Calculated properties

Ta₂NbSbO₁₀ (Pm) | PBEsol | lattice constant a: 5.266 Å | lattice constant b: 3.529 Å | lattice constant c: 12.44 Å | density: 5.293 g/cm³ | mean distance to the nearest neighbour: 1.877 Å | β of the conventional cell: 90.30 °
NaInAsH (P6₃mc) | PBEsol | bulk modulus: 30 GPa
Sc₄SbS₂ (Cmcm) | r²SCAN | volume: 20.4 Å³/atom
C14H4S12 (P-1), +3% uniaxial strain along [010] | r²SCAN-L (remark: doubtful: the cells may differ in a second way, such as a distortion that only some of them made, so their differences needn't come from the stated change) | calculated band gap: 1.22 eV